DFT results

We ran r²SCAN on SiC (P6₃/mmc, hexagonal) (remark: doubtful: it includes the strain energy of another functional's geometry) and found that its energy relative to the zinc blende structure is 861.8 meV/atom.